DFT results

Q: What does harmonic transition-state theory on optB88-vdW//rev-vdW-DF2 give for BO* → B* + O* on Ir(111) (remark: the same calculation in rev-vdW-DF2 missed its lab check on barriers)?
A: The log₁₀ of the forward rate constant k<sub>f</sub> (s⁻¹) at 200 °C is -12.7, the log₁₀ of the forward rate constant k<sub>f</sub> (s⁻¹) at 300 °C is -8.5, the log₁₀ of the forward rate constant k<sub>f</sub> (s⁻¹) at 400 °C is -5.6 and the base-10 logarithm of the per-site reverse rate constant in s⁻¹ at 300 °C and unit coverages is 3.1.

Task: estimate the harmonic transition-state theory on r²SCAN+rVV10//rev-vdW-DF2 result for the reaction SiCH3* + H* → CH4* + Si* on Si-terminated C49-TiSi2(021) (axes a < c < b) (remark: the same calculation in rev-vdW-DF2 missed its lab check on barriers).
Answer: log10 of the forward reaction rate per site in s⁻¹ at unit coverages and 200 °C -9.9, log10 of the forward reaction rate per site in s⁻¹ at unit coverages and 300 °C -5.8, log10 of the forward reaction rate per site in s⁻¹ at unit coverages and 400 °C -2.9 and base-10 logarithm of the per-site reverse rate constant in s⁻¹ at 300 °C and unit coverages -1.9